DFT results

Compound & Symmetry & Case & Functional & Remark & Result \\
\hline
Al2Si3O8F2 & P1 & start: r²SCAN & GW (G₀W₀@r²SCAN) & - & computed band gap 9.6 eV \\
Ca$_{2}$Mn$_{3}$O$_{8}$ & C2/m & - & r²SCAN+U & the magnetic order is undecided & magnetic moment 0.7 μB per atom \\
NiMnTeO6 & P312 & - & r²SCAN+U & - & density 5.91 g/cm³; energy above competing phases 16 meV/atom \\
LaCuSeS & P1 & - & r2SCAN & - & magnetic moment 0.0 μB per atom \\